Calculated properties

r2SCAN gives tetragonal Mn6Ru2Zn (I4/mmm) a density of 7.94 g/cm³, a cohesive energy of 3.85 eV/atom and a states at Fermi level of 0.53 per eV per atom.
r2SCAN+U predicts that rhombohedral CaFe2LaO6 (R-3) (remark: the magnetic order is undecided) has a largest atomic moment of 3.89 μB, a magnetisation of 0.41 T and a lead of parallel spins over the best other order of -49 meV per magnetic atom.
PBE predicts that orthorhombic Co2Si3Ta3 (Cmcm) has a formation energy of -0.66 eV per atom.
rev-vdW-DF2 predicts that monoclinic As2Ge2Sn3Te5 (Cm) has a net magnetic moment of 0.00 μB per atom.
HSE06 predicts that Tl2PoSe4 (C2/m) has a calculated least direct gap of 1.12 eV and a calculated band gap with spin-orbit coupling of 0.97 eV.
r2SCAN+U predicts that monoclinic Cl2Co3O10Se4 (C2/m) has a largest atomic moment of 2.62 μB, a magnetisation of 0.12 T and a lead of parallel spins over the best other order of -3 meV per magnetic atom.
HSE06 predicts that tetragonal LaNaO4Ti (I4mm) has a volume of 12.8 Å³ per atom.
r2SCAN predicts that trigonal Al2CeSi2 (P-3m1) has a density of 3.92 g/cm³, an energy above competing phases of -1 meV/atom, a cohesive energy of 4.52 eV/atom and a states at Fermi level of 0.47 per eV per atom.
r2SCAN+U predicts that Ba2Fe6O11 (R3) has a formation energy of -2.04 eV per atom.
r2SCAN predicts that rhombohedral Ba2CuO6Re (R3m) has a volume of 13.7 Å³ per atom.
r2SCAN+rVV10 predicts that orthorhombic AsGeLa2 (Cmcm) has a density of 6.21 g/cm³, an energy above competing phases of 22 meV/atom, a cohesive energy of 5.27 eV/atom and a states at Fermi level of 0.41 per eV per atom.
r2SCAN predicts that tetragonal Ag2CsF5 (I4_1md) has a largest atomic moment of 0.45 μB, a magnetisation of 0.00 T and a lead of parallel spins over the best other order of -55 meV per magnetic atom.
r2SCAN gives tetragonal Mn4N3 (P4/mmm) a formation energy of -0.57 eV per atom.
r2SCAN+U gives tetragonal Ac2Al2CoO7 (P-42_1m) a calculated least direct gap of 2.99 eV.
r2SCAN+rVV10 gives monoclinic AgBr6CoK2 (P2_1/c) a formation energy of -1.07 eV per atom.
r2SCAN gives monoclinic CGe2Mn2Th2 (C2/m) a volume of 19.0 Å³ per atom.
r2SCAN predicts that tetragonal GdIr2Si2 (I4/mmm) has a bulk modulus of 184 GPa.
r2SCAN predicts that tetragonal AuHfNi (I4mm) has a volume of 16.1 Å³ per atom.
HSE06 gives rhombohedral Cl6Cs3La (R-3c) a volume of 43.0 Å³ per atom.
r2SCAN gives tetragonal TeTi3 (I4/mcm) a density of 6.23 g/cm³, a cohesive energy of 4.45 eV/atom and a states at Fermi level of 0.739 per eV per atom.
r2SCAN+rVV10 predicts that tetragonal As4Cu2Rb (P4_2/mmc) has a volume of 22.8 Å³ per atom.
a fit to the RPA's screening (on r2SCAN's bands) gives orthorhombic BrClIn2 (Amm2) an inverse range of the screening of 1.15 Å⁻¹.
r2SCAN+U predicts that Na2Mn2As2O7(AsO4) (C2) (remark: the magnetic order is undecided) has a net magnetic moment of 0.50 μB per atom.
r2SCAN+U predicts that orthorhombic Cl2CrFLi (Pmmm) has a spin polarisation of a current along its best direction of 0.0 %, a largest altermagnetic splitting of 0.00 eV and a mean altermagnetic splitting of 0.000 eV.